GaB2P3 (space group I-4m2)
functional: PW91
me*: 0.33 m0

SiO2 (space group Cc), at 3 gigapascals
functional: DFT-PBEsol
compression modulus: 33 GPa
experiment: SiO2 (amorphous, fused silica) at ambient pressure: bulk modulus = 38 GPa

ScH2 (space group Fm-3m), at the lattice parameters of LuH2
functional: DFT-PBEsol
computed E_gap: 0.0 eV

IrCu2Al3 (space group P4/mmm)
functional: DFT-PBEsol
D_calc: 8.470 g/cm3
⟨dNN⟩: 2.566 angstrom
a: 3.011 angstrom
lattice parameter c: 8.656 angstrom
average Ir-site bond length (8 nearest neighbors): 2.591 angstrom